Calculated properties

| Compound | Symmetry | Case | Method | Remark | Result | observed |
|---|---|---|---|---|---|---|
| MgCd2Se3 | Imm2 | - | WC | - | calculated largest eigenvalue gap in the neighborhood of the Fermi level 1.185 eV; calculated gap between the highest occupied and lowest unoccupied levels 1.185 eV | - |
| CuCrO2 | C2/m | neutral H interstitial, 32-atom cell | GW (G0W0@r²SCAN) | doubtful | calculated largest eigenvalue gap in the neighborhood of the Fermi level 0.962 eV | undoped CuCrO2 (R-3m): band gap 3.2 eV |